Computed values

* HfO2 in Pca21, Sr on Hf's site next to a vacancy of O, charge +1, spin 1/2, on the O site with 3 Hf at a mean 2.10 Å, about C1 symmetry, nucleus: O with 3 Hf at 2.10 to 2.19 Å and 1 O at 2.19 Å, 2.19 Å from the atom with the most spin: DFT-HSE06 (remark: this charge is never the stable one; the electron may be partly the host's own) p contribution to the site's PAW-sphere spin magnetisation 0.382 electrons
* gaseous Zr(SMe)4, name: tetrakis(methanethiolato)zirconium: binary-encounter-Bethe (BEB) theory on G0W0 levels//ωB97X-D3(BJ) (remark: not checked against measurements) total electron ionization (EI) cross-section maximum 34.4 Å², electron energy at the ionization cross section maximum 64 eV
* gaseous Cr(CO)5(NH3), name: amminepentacarbonylchromium: PBE0-D3(BJ)//ωB97X-D3(BJ) (remark: not checked against measurements) vertical electron affinity (VEA) 0.59 eV, adiabatic electron affinity (AEA) with the anion as a loose complex of fragments 1.18 eV, anion VDE (anion is a weakly bound complex of fragments) 2.56 eV
* monoclinic zirconia, complex of a F substitutional on O and a Ga substitutional on Zr, charge +1, spin 1/2, on the O site with 3 Zr at a mean 2.09 Å, about C1 symmetry, nucleus: O with 3 Zr at 2.03 to 2.18 Å, 2.91 Å from the atom with the most spin: DFT-HSE06 (remark: a lower, rearranged state exists) ¹⁷O principal hyperfine coupling constant (smallest in magnitude) 0.03 MHz, principal component of A(¹⁷O) with the second-largest magnitude 0.31 MHz, largest-magnitude principal value of the ¹⁷O hyperfine tensor -13.4 MHz, core-polarisation term of the isotropic ¹⁷O HFCC 3.68 MHz
* bare (0001) surface of α-Al2O3, W atom (in F4W; bonded to 4 F, and to 3 O of the surface) of the adsorbed product of the step WF5* → WF4* + F* (earlier: WF6 dissociates at its bond to F), θ = 0.73 nm⁻²: r2SCAN on r2SCAN+rVV10 geometries (remark: the product may have lower forms; less sure, as electrons probably drifted into a level that the hole pulls down) Bader charge on core-ionised W, counting the hole's positive charge 2.93 e, adsorbate Bader electron gain in the core-hole state (overstates charge transfer) 0.85
* Mg3CdTe4 in P-43m, No. 215, Ti substitutional on Mg, chemically ordered alloy: DFT-HSE06 (remark: spin-orbit coupling matters here, and is left out; less sure for a partly filled d or f shell; a charge may not be stable; the host's gap may be too narrow; this method missed its lab check) charge-state transition level (+/2+) referenced to the VBM 0.12 eV, charge-state transition level (+/2+) under the CBM 2.63 eV
* SiO2/Si0.75Ge0.25(110) strained to Si, Si dangling bond (backed by three Si, a centre of the Pb family) near the interface, 0.7 Å into the Si0.75Ge0.25 from interface 2, total charge 0, reaction: Si-H + H2O → Si-OH + H2: RPBE (remark: one path at one site in one model; the bonds that change differ from those named; not checked against measurements) transition-state energy ETS referenced to the isolated neutral passivated dangling bond and H2O(g) 2.37 eV
* gallium phosphide (GaP), In substitutional on Ga, charge 0, atom: P with 3 Ga at 2.35 Å and 1 In at 2.50 Å, 2.5 Å from the defect: r2SCAN ΔSCF (remark: such values missed their lab check, which had only other elements; one k-point can split like atoms by about 0.3 eV) P 2p core-level shift (CLS) referenced to the ideal bulk crystal -0.11 eV, initial-state term of ΔEB(P 2p) (defective minus perfect crystal) -0.10 eV, screening contribution to the P 2p binding-energy shift with respect to the pristine crystal -0.01 eV
* α-cristobalite SiO2(101) surface with 4.9 single silanols/nm², etch step (*O)3Si(NH2) + HF(g) + H2O(g) → (*O)2SiF(NH2) + *OH + H2O(g) (HF breaking the Si-O back bond, with H2O as the proton's relay), cell area 1.63 nm²: HSE06-D3(BJ)//r2SCAN+rVV10 with a CCSD(T) cluster correction (remark: r2SCAN+rVV10 missed its lab check on barriers) ΔE‡ measured from the separated reactants 0.00 eV, Ea,rev (from adsorbed products) 0.14 eV
* (110) CuBr surface, reaction Cu* + Br* + pyridine(g) → Cu vacancy + CuBr(py)(g) (py = pyridine) at a top Cu atom (originally bonded to 3 Br), 1.78 nm² supercell: RPBE//r2SCAN+rVV10 (remark: not checked against measurements; the whole slab distorted, so it may not be the real surface) ΔE_overall per atom removed -0.18 eV
* clean Au(111), ordered monolayer of the thiol C6H5F9S (R-SH → RS* + ½ H2, R = 1H,1H,2H,2H-perfluorohexyl), 2.29 molecules per square nanometre, with 1 in the computational cell: r2SCAN+rVV10 on rev-vdW-DF2 geometries (remark: this kind of calculation missed its lab check; without the metal adatoms that real thiolates bind; such changes were mostly too negative; without the herringbone reconstruction) work function difference (coated minus uncoated) -0.19 eV
* ZnO in P63mc, wurtzite structure, in compression along [10-10], other stresses relaxed: DFT-r2SCAN Young's modulus E in the linear elastic regime 121 GPa
* aqueous hydrolysis of the silicon model compound SiH2(SiH3)-SiH3 at the Si-Si bond, 6 additional explicit water molecules, pure water, direct pathway without an adduct: ωB97M-V/C-PCM//B3LYP-D4 (remark: this method missed its lab check) reactant-complex free energy at 25 °C, referenced to the free reactants 28.3 kJ/mol, ΔG(TS1) relative to reactants at infinite separation, Si-O forms, Si-Si breaks, 2 H transfers, 25 °C 137.8 kJ/mol, ΔG of the intermediate vs. separated reactants (bond broken, new group bound to the center, 25 °C) 121.6 kJ/mol, ΔG(separated reactants → product complex) at 25 °C -39.7 kJ/mol
* Ta2C in P-3m1, Au on Ta's site, rich limits set by the pure elements or spontaneous vacancies, ignoring other compounds: PBEsol on r2SCAN geometries (remark: not checked against measurements) solution energy of Au under Ta-rich conditions, relative to bulk Au 3.43 eV, solution energy of Au under C-rich conditions, relative to bulk Au 2.43 eV
* surface reaction SiHBr(a) → SiBr(a) + H(a) on the Si termination of HfSi(210) (unit cell axes b < c < a): harmonic transition-state theory on optB88-vdW//rev-vdW-DF2 (remark: the same calculation in rev-vdW-DF2 missed its lab check on barriers) base-10 logarithm of the forward reaction rate constant in s⁻¹ at 200 °C 8.8, base-10 logarithm of the forward reaction rate constant in s⁻¹ at 300 °C 9.5, base-10 logarithm of the forward reaction rate constant in s⁻¹ at 400 °C 10.0, log10 of the reverse rate constant in s⁻¹ at 300 °C, per site at unit coverages 11.0
* bare tetragonal SrTiO3(001), TiO2-ended, ordered monolayer of the sulfonic acid C4H10O3S (R-SO3H → RSO3* + H*, R = butyl, H* on a surface anion): optB88-vdW on rev-vdW-DF2 geometries (remark: not checked against measurements; a small difference, which magnifies errors) reaction energy ΔEr per molecule inserted into the monolayer (from 2.20 to 3.30 molecules/nm², negative if downhill) -3.4 eV, reaction energy ΔEr per molecule inserted into the monolayer (from 3.30 to 4.95 molecules/nm², negative if downhill) -1.1 eV